DFT results

* an isolated pair of neutral Be and Se atoms, lowest electronic state found, relative to the separate atoms: scalar-relativistic LDA (remark: not checked against measurements) energy relative to the separated atoms at R = 1.4 Å 0.666 eV, energy relative to the separated atoms at R = 1.5 Å -1.563 eV, energy relative to the separated atoms at R = 1.6 Å -2.897 eV